Computed values

| compound | symmetry | case | functional | result |
|---|---|---|---|---|
| TaMoAs₃ | C2/m, no. 12 | +0.5% uniaxial strain along [100] | PBE | longest Mo bond length in the first coordination shell 2.626 angstrom; mean transverse normal strain -0.154 % |
| WMo3N4 | C2/m | +2.4% biaxial strain in the (100) plane | r²SCAN | longest Mo bond length in the first coordination shell 2.258 angstrom; strain along the (100) plane normal -1.405 % |
| MoGeSi | Cmcm, no. 63 | - | PBE | longest Mo bond length in the first coordination shell 2.752 angstrom |
| Ti2WMoSi4 | Pm | +3% biaxial strain in the (001) plane | PBE | longest Mo bond length in the first coordination shell 2.661 angstrom; strain along the (001) plane normal -2.578 % |
| MoHfO₅ | Pmn2₁, no. 31 | +1.2% uniaxial strain along [010] | PBE | longest Mo bond length in the first coordination shell 1.772 angstrom; mean transverse normal strain -0.204 % |
| Mo₃WTe₈ | Pmm2, no. 25 | - | rVV10 | longest Mo bond length in the first coordination shell 2.769 angstrom |
| PtRhMo₂ | Pmm2, no. 25 | +0.8% biaxial strain in the (100) plane | PBEsol | longest Mo bond length in the first coordination shell 2.795 angstrom; strain along the (100) plane normal -0.872 % |
| AgMo | Cmmm, no. 65 | -0.8% biaxial strain in the (001) plane | PBEsol | longest Mo bond length in the first coordination shell 3.375 angstrom; strain along the (001) plane normal 0.720 % |
| MoWN₂ | Pmma, no. 51 | - | r²SCAN | longest Mo bond length in the first coordination shell 2.198 angstrom |
| Mo₂WTa | P2/m, no. 10 | +2% biaxial strain in the (001) plane | r²SCAN | longest Mo bond length in the first coordination shell 2.830 angstrom; strain along the (001) plane normal -1.767 % |
| CrMo₅W₂N₈ | Pm, no. 6 | -2% uniaxial strain along [010] | PBEsol | longest Mo bond length in the first coordination shell 2.204 angstrom; mean transverse normal strain 0.470 % |
| MoW₃S₈ | Imm2, no. 44 | +2% biaxial strain in the (010) plane | PBE+D3(BJ) | longest Mo bond length in the first coordination shell 2.423 angstrom; strain along the (010) plane normal -0.645 % |
| MoW₃O₁₂ | Pmm2, no. 25 | - | PBEsol | longest Mo bond length in the first coordination shell 1.892 angstrom |
| Mo₃TiGe₈ | Pm, no. 6 | -1% uniaxial strain along [100] | PBEsol | longest Mo bond length in the first coordination shell 2.884 angstrom; mean transverse normal strain 0.272 % |
| TiMoSi2 | P21/m | -2.4% uniaxial strain along [001] | PBEsol | longest Mo bond length in the first coordination shell 2.594 angstrom; mean transverse normal strain 0.733 % |
| MoWO₆ | Imma, no. 74 | +1% uniaxial strain along [010] | r²SCAN | longest Mo bond length in the first coordination shell 1.913 angstrom; mean transverse normal strain -0.228 % |
| Mo₂W₃ | C2/m, no. 12 | +1% biaxial strain in the (010) plane | PBE | longest Mo bond length in the first coordination shell 2.780 angstrom; strain along the (010) plane normal -0.866 % |
| Nb3Mo3PtAl | Pmm2 | -1% uniaxial strain along [100] | PBEsol | longest Mo bond length in the first coordination shell 3.108 angstrom; mean transverse normal strain 0.251 % |
| Al₂MnMoHf₂ | Amm2, no. 38 | -1% biaxial strain in the (010) plane | PBE | longest Mo bond length in the first coordination shell 3.038 angstrom; strain along the (010) plane normal 0.775 % |
| MoWSe₄ | Pmmn, no. 59 | -0.5% biaxial strain in the (010) plane | PBE+D3(BJ) | longest Mo bond length in the first coordination shell 2.530 angstrom; strain along the (010) plane normal 0.204 % |
| MoNb₃Se₈ | Pmm2, no. 25 | -1.5% biaxial strain in the (010) plane | rev-vdW-DF2 | longest Mo bond length in the first coordination shell 2.557 angstrom; strain along the (010) plane normal 1.185 % |
| MoWS₂Se₂ | Cm, no. 8 | +0.5% biaxial strain in the (100) plane | PBE+D3(BJ) | longest Mo bond length in the first coordination shell 2.532 angstrom; strain along the (100) plane normal -0.186 % |
| CrMo₃N₄ | C2/m, no. 12 | at 15 GPa | PBEsol | longest Mo bond length in the first coordination shell 2.133 angstrom; change in cell volume -3.771 % |
| WMo3O12 | Pm | +1% biaxial strain in the (001) plane | rev-vdW-DF2 | longest Mo bond length in the first coordination shell 2.170 angstrom; strain along the (001) plane normal -1.549 % |